compound & symmetry & method & bulk modulus [GPa] \\
\hline
Pb$_{3}$C$_{2}$Ge & Pm & PET-OMat-S (machine-learned potential) & 57 \\
In$_{4}$BSb$_{5}$ & R3m & PET-OMat-S (machine-learned potential) & 42 \\
ordered Sc$_{0.8}$In$_{0.2}$N & R-3m & PET-OMAD-S (machine-learned potential) & 197 \\
Pb$_{5}$C$_{4}$Ge & R3m & PET-MAD-S 1.6 (machine-learned potential) & 68 \\